crystal  symmetry  system  theory  remark  result  measured
Pt4Ag  C2/m  -  r2SCAN  -  atomic volume 15.6 Å3/atom  -
laitakarite (Bi4Se2S)  -  at 3 GPa  r²SCAN+rVV10  -  electronic DOS in a window of about ±0.2 eV centered on the Fermi energy 0.079 states/eV per atom  -
Ca2Co4B4ON  Cmmm  -  WC  doubtful: it includes the strain energy of another functional's geometry  mixing energy relative to CaCo2B2N and CaCo2B2O in the I4/mmm structure -5.727 meV/atom  -
Na2HgS2  I4/mmm  on the lattice of Na2HgSe2  DD-RSH-CAM  -  calculated Eg (direct) 3.897 eV  -
TiS2  I4/m  -  r2SCAN  -  minimum optical phonon frequency ω_min at the Γ point (imaginary modes negative) 79.53 cm-1; average κL at 300 K 5.445 W/(m·K); κL perpendicular to c at 300 K 3.631 W/(m·K); κL along the c axis at 300 K 9.073 W/(m·K); direction-averaged lattice contribution to the thermal conductivity at 300 K with every element isotopically pure 5.465 W/(m·K)  TiS2 (P-3m1): thermal conductivity 4.3 W/(m K) (single crystal, 300 K, total, Ti self-intercalated crystal), thermal conductivity 4.3 W/(m K) (polycrystal, in the basal plane, 300 K, lattice part, textured bulk sample, in-plane (perpendicular to pressing direction)), thermal conductivity 4.2 W/(m K) (single crystal, along c, 300 K, lattice part, near-stoichiometric)
Sr2OPo  P4/nmm  -  r2SCAN  -  minimum optical phonon frequency ω_min at the Γ point (imaginary modes negative) 40.45 cm-1; average ε∞ 5.282; n_avg (long-wavelength limit, mean over directions) 2.298  -
Ti4CN3  Pmmm  -  PET-OMAD-S (machine-learned potential)  -  atomic volume 9.4 Å3/atom  -
CsCa2TaO5  Immm  -  r²SCAN+D3(BJ)-ATM  -  static relative permittivity 23.8  -